Computed values

Ge vacancy near the GeO$_2$/Ge(001) interface, 0.1 Å into the amorphous GeO2 from interface 2, at a site bonded to 1 Ge + 3 O | DFT-HSE06 (remark: one site in one model; one charge is only metastable; includes a wider rearrangement of the stack; the carrier is trapped on other atoms nearby; not converged with the cell's size; this method missed its lab check) | ε(+1/0) − E$_{VBM}$, a-GeO$_2$ 2.32 eV | separation between the amorphous GeO$_2$ conduction-band edge and the +1/0 trap level, E$_C$ − E$_t$ 2.87 eV